DFT results

With transition-state theory on optB88-vdW//r2SCAN+rVV10 (no better than guessing on published processes), we obtain for the initial uptake of tetrakis(dimethylamido)molybdenum after the inhibitor aniline (100 Pa; a layer with a one-molecule gap in each cell wherever it stays) on bare Mo(110) versus amorphous SiO2 with 4.1 OH per nm² (precursor at 10 Pa) (remark: r2SCAN+rVV10 missed its lab check on sticking probabilities; first steps on ideal surfaces, not a film's selectivity; one patch of a glass that a learned potential made; the slab has a lower form; this approach missed its lab check on selectivity; uptake on Mo(110) may be too high; uptake on SiO2 may be too high) a log10[uptake rate on Mo(110) / uptake rate on SiO2] at 150 °C of -0.3, a log10[uptake rate on Mo(110) / uptake rate on SiO2] at 250 °C of -1.8 and a log10[uptake rate on Mo(110) / uptake rate on SiO2] at 350 °C of -3.0.